DFT results

With BEEF-vdW, we obtain for HfTi2Al2N5 (R-3m, No. 166) a calculated VBM–CBM gap of 0.0 eV.

Calculations on Hg4CdS3Se2 (R3m, No. 160) with TASK yield a calculated VBM–CBM gap of 0.0 eV.

Calculations on ZrAl2N (Cmmm, No. 65) (at the lattice parameters of ZrTi2N) with PBEsol yield a calculated VBM–CBM gap of 0.0 eV.

Calculations on Ti3ZrO8 (P-42m, No. 111) with HSE06 yield a calculated VBM–CBM gap of 4.1 eV.

In the lab, Al0.2Ga0.8As (alloy, F-43m) shows a band gap of 1.76 eV (film, low temperature, -400 mV bias, photocurrent onset). Calculations on Ga4AlAs5 (I-4, No. 82) (+0.5% (001) biaxial strain) with PBEsol yield a calculated VBM–CBM gap of 0.6 eV.

With HSE06, we obtain for In2Ga2PAs3 (Cc, No. 9) (P1 ordered phase, 58% dissimilar pairs) a calculated VBM–CBM gap of 0.8 eV.

Calculations on CsAgPtF6 (P312, No. 149) with DD-r2SCANH yield a calculated VBM–CBM gap of 6.7 eV.

Calculations on InGeTe3 (P-31m) with HSE06 yield a calculated VBM–CBM gap of 0.9 eV.

With GAM, we obtain for Si13C (Imm2, No. 44) (at 10 gigapascals) a calculated VBM–CBM gap of 0.0 eV.

Calculations on RbGaBr6 (P1, No. 1) with GW (G₀W₀@r2SCAN) yield a calculated VBM–CBM gap of 5.1 eV.

Calculations on Ti2ZrMoS8 (P2/m, No. 10) (-2.25% uniaxial deformation along [100]) with HSE12 yield a calculated VBM–CBM gap of 0.0 eV.

With rMS-RPBEl, we obtain for C6H8Al2O4 (P-1, No. 2) (+2% uniaxial deformation along [001]) a calculated VBM–CBM gap of 3.1 eV.

With HSE06, we obtain for TaNb2MoC4 (Cm, No. 8) (+3.6% [100]/[010] shear strain) a calculated VBM–CBM gap of 0.0 eV.

Calculations on Pd2CuAuZn (Cmcm, No. 63) with HSE06 yield a calculated VBM–CBM gap of 0.0 eV.

Calculations on Co2SeS (P-3m1, No. 164) with PBEsol+DMFT yield a calculated VBM–CBM gap of 0.0 eV.

Calculations on Ti3Cu5Al2 (P4/mmm, No. 123) with PBEsol yield a calculated VBM–CBM gap of 0.0 eV.